Computed values

| Compound | Case | Theory | Remark | Initial-state ΔBE(O 1s) vs. the O mean in the defect-free film [eV] | Initial-state chemical shift of the O 1s XPS binding energy from the same atom's defect-free value [eV] |
|---|---|---|---|---|---|
| amorphous InGaZnO4 of low density (5.24 g/cm³) | O atom (bonded to 1 In and 2 Ga; 3.85 Å from the defect) at an O vacancy holding one H (charge +1; as H on metal; the missing O was bonded to 2 Ga and 2 Zn; nearest metals Ga at 1.8 Å, Ga at 1.9 Å, Zn at 2.6 Å, Zn at 3.3 Å and Zn at 3.6 Å) | DFT (r2SCAN) | not checked against measurements; a learned potential made the glass; without the cell's charged background, about 0.2 eV higher per unit of positive charge; with the core hole its sign may differ | 0.13 | -0.05 |